Computed values

We ran hybrid DFT (HSE06) on a neutral O vacancy (site 4 of 4) in MgO8Cl2 in P21/c (44-atom cell, from the pure elements) and found that its formation energy is 0.80 eV.